Computed values

| Compound | Case | Method | Remark | Reaction energy of the ligand's uptake [eV] |
|---|---|---|---|---|
| amorphous ZrF4 | reaction Zr(OCH3)3* + F* + CH3OH(g) → Zr(OCH3)4* + HF(g) at a top Zr atom (originally bonded to 6 F), 1.39 nm² cell | RPBE//r²SCAN+rVV10 | not checked against measurements; a state may be metastable; one site of one small amorphous model | 1.22 |
| F-terminated m-HfO$_2$($\bar{1}$11) (18.3 F nm⁻²) | reaction Hf(SCH3)2* + F* + CH3SH(g) → Hf(SCH3)3* + HF(g) at a top Hf atom (originally bonded to 6 F; already out on the surface, 6.3 Å from its lattice site), restructured surface, 1.31 nm² supercell | ωB97M-V//r²SCAN+rVV10 | not checked against measurements; includes a rearrangement of the surface; the surface has many rebuilt forms, and lower ones may exist; the surface is metastable, as it has a lower form | 0.83 |
| HfF$_4$(100) | reaction Hf(dmae)2* + F* + Hdmae(g) → Hf(dmae)3* + HF(g) (dmae = 2-dimethylaminoethoxide) at a top Hf atom (originally bonded to 6 F), 1.52 nm² supercell | rev-vdW-DF2//r²SCAN+rVV10 | not checked against measurements; a state may be metastable | 0.31 |
| α-AlF$_3$(01$\bar{1}$2), six-coordinated site | reaction Al* + F* + CH3SH(g) → Al(SCH3)* + HF(g) at a top Al atom (originally bonded to 6 F), 1.92 nm² supercell | RPBE//r²SCAN+rVV10 | not checked against measurements | 1.10 |